{"formula": "HfTaW2Si2", "sg": "Fmm2", "case": "(110) surface, 6.5 Å film", "xc": "r²SCAN", "density of states within about 0.2 eV of the Fermi energy [states/eV per atom]": 0.594}
{"formula": "(110) Ba₃Pb₅ surface", "sg": "Cmcm", "case": "14.0-Å-thick slab", "xc": "SG4", "density of states within about 0.2 eV of the Fermi energy [states/eV per atom]": 0.527}